Task: estimate the r²SCAN+rVV10 result for the (10-10) face of hexagonal barium copper arsenide (BaCuAs) (space group #194) (top layer half a layer of Ba, then CuAs).
Answer: perpendicular relaxation of the outermost barium atoms away from the slab's central plane -0.11 Å

Q: What does DFT (r2SCAN) give for a (1 0 1)-oriented tetragonal CaTiO3 surface (top layer half a layer of CaO, then O)?
A: The mean tensile surface stress (τ11 + τ22)/2 is -0.9 N/m.